Computed values

[VASP (PBEsol)] ZnO doped to 10^18.3 cm⁻³ with lithium and grown at 1300 °C in 10^0 bar of hydrogen with the anion chemical potential a fraction 1 of the way from the anion-poor to the anion-rich limit (remark: hydrogen from H2 or its compound with the anion, whichever gives it the lower chemical potential): Fermi level E_F at T = 300 K = 0.162 eV, acceptor ionization energy = 0.234 eV, log10 of the compensating charge concentration in cm⁻³ = 12.85, decimal logarithm of the solubility in atoms per cubic centimetre = 21.48, thermodynamic supersaturation = -1.53 eV